Computed values

* Sn2ZrF8 [No. 12]: rVV10 hole effective mass mh* harmonically averaged over directions 1.045 mₑ
* VFe2 [No. 139]: r2SCAN meta-GGA (remark: doubtful) density ρ 7.330 g/cc, average nearest-neighbour interatomic distance 2.518 angstrom, cell length a 2.942 angstrom, lattice parameter c 8.516 angstrom, average distance from the Fe site to its 8 nearest neighbors 2.518 angstrom
* SnSiS2Se2 [No. 5]: r2SCAN meta-GGA density ρ 3.712 g/cc, average nearest-neighbour interatomic distance 2.229 angstrom, cell length a 8.299 angstrom, b-axis lattice constant 9.494 angstrom, lattice parameter c 5.797 angstrom, conventional unit-cell parameter β 133.7 degrees
* RuRhPt2Al4 [No. 99]: r2SCAN meta-GGA cell length a 3.072 angstrom, lattice parameter c 11.68 angstrom, density ρ 10.58 g/cc, average nearest-neighbour interatomic distance 2.580 angstrom